* Zr₃Ta₅C₈ in Cm, neutral oxygen interstitial (Oᵢ), 48-atom cell: DFT-PBEsol DOS within ~0.4 eV of E_F 0.273 states/eV per atom